First-principles data

When cubic Cr4 S8 Sn1 (F-43m) is calculated with HSEsol, the total magnetic moment per atom is 0.92 μ_B/atom.

When the (110) facet of zircon DyVO4 (5.0 Å film) is calculated with HSEsol, the total magnetic moment per atom is 0.83 μ_B/atom.

When hexagonal Au1 P1 Sr1 (P-6m2) is calculated with MACE-MPA-0 (machine-learned potential), the lowest optical phonon frequency at Γ (imaginary shown as negative) is 45.73 cm^-1.

We ran r2SCAN+rVV10 on a Vac_Te⁰ center (site 2 of 6) in monoclinic Bi1 Ga1 Ge3 Te6 (Cm) (33-atom cell, from the pure elements) and found that its formation enthalpy is 1.25 eV.

We ran DFT (LDA) on monoclinic Ge1 S1 Se1 (P21/c) (remark: doubtful: it includes the strain energy of another functional's geometry) and found that its ΔEf is -0.25 eV per atom.

We ran rVV10 on Fe substituting for S (site 1 of 3) in ZrS3 (P21/m) (8.33% Fe) and found that its net magnetic moment of the simulation cell (spin only) is 2 Bohr magnetons and its largest single-site spin moment (m_max) is 2.132 Bohr magnetons.

When monoclinic Br1 F2 Ge1 Na1 (P21/m) is calculated with DFT-HSE06, the ΔEf is -1.95 eV per atom.

We ran DFT-PBEsol on a neutral Hf-on-Zr antisite (site 2 of 2) in ScHfZr6 (P-6m2) (24-atom cell, from the pure elements) and found that its formation enthalpy is 0.02 eV.

When the (10-10) facet of trigonal Cu5 Ni1 (P-3m1) (4.3 Å film) is calculated with DFT-PBEsol, the E_vac − EF is 4.77 eV.

We ran r2SCAN+rVV10 on a Co_Ru center in tetragonal C1 Mg1 Ni2 Ru1 (P4/mmm) (1 in 6) and found that its energy of substitution is 0.35 eV.

When a Vac_O⁰ center (site 5 of 9) in trigonal La2 Lu1 O9 Y3 (P3m1) (45-atom cell) is calculated with DFT-PBEsol, the calculated maximum bandgap in the neighbourhood of the Fermi energy is 2.342 eV and the calculated occupied-unoccupied gap is 1.040 eV.

When rhombohedral I6 In2 Na1 Y1 (R3) is calculated with DFT-PBEsol, the a is 8.283 Å and the cell parameter along the c axis is 20.74 Å.